Simulation summary

## rhombohedral Nb2Mo5 [R-3m]
MS2 results
density of states within about 0.2 eV of the Fermi level: 0.492 states/eV per atom

## tetragonal ordered Hf0.8Zr0.2Ag [P4/mmm]
DFT (LDA) results
remark: doubtful
density of states within about 0.2 eV of the Fermi level: 0.989 states/eV per atom

## B2 cobalt aluminide [Pm-3m]
DFT-PBEsol results
density of states within about 0.2 eV of the Fermi level: 0.461 states/eV per atom
mean Fermi velocity: 2.819 10⁵ m/s
shear modulus (Hill average): 118.9 GPa
Young's modulus (Hill average): 296.4 GPa
elastic constant C11: 303.4 GPa
elastic constant C12: 139.7 GPa
observed: Young's modulus 294 GPa (B2)

## tetragonal Hg8Ge [I4/mmm]
DFT-r2SCAN results
density of states within about 0.2 eV of the Fermi level: 0.397 states/eV per atom

## tetragonal Fe2WCSn [P4/mmm], +2% biaxial strain in the (001) plane
DFT-PBEsol results
density of states within about 0.2 eV of the Fermi level: 0.641 states/eV per atom
spin polarisation near the Fermi level: -46.33 %
largest spin moment on one atom: 1.882 μB
orbital moment of the most magnetic element: 0.081 μB
energy relative to the unstrained cell: 14.25 meV/atom
mean in-plane stress, positive in tension: 8.790 GPa

## Sr2Rh2GeSi [P4mm], -1% biaxial strain in the (001) plane
DFT (LDA) results
density of states within about 0.2 eV of the Fermi level: 0.525 states/eV per atom

## monoclinic CuSiS2Se [C2/m]
DFT (LDA) results
density of states within about 0.2 eV of the Fermi level: 0.572 states/eV per atom

## tetragonal InMn2Rh3 [P4/mmm], -0.8% uniaxial strain along [001]
LAK results
density of states within about 0.2 eV of the Fermi level: 0.620 states/eV per atom
spin polarisation near the Fermi level: 39.54 %
largest spin moment on one atom: 3.998 μB
energy relative to the unstrained cell: 0.619 meV/atom
uniaxial stress, positive in tension: -1.368 GPa

## tetragonal Hf5MoNi4 [P4/mmm]
HISS results
density of states within about 0.2 eV of the Fermi level: 0.559 states/eV per atom

## cubic Ti3Sn [Pm-3m], on the lattice of Sc3Sn
TM results
density of states within about 0.2 eV of the Fermi level: 2.092 states/eV per atom
mean Fermi velocity: 1.491 10⁵ m/s
spin polarisation near the Fermi level: -5.09 %
largest spin moment on one atom: 0.413 μB

## Ba3Pd2Cd2 [Immm], on the lattice of Ba3Pd2Zn2
DFT-r2SCAN results
density of states within about 0.2 eV of the Fermi level: 0.517 states/eV per atom

## Rh2CoAl3 [P4/mmm]
DFT (LDA) results
density of states within about 0.2 eV of the Fermi level: 0.338 states/eV per atom
largest spin moment on one atom: 0.000 μB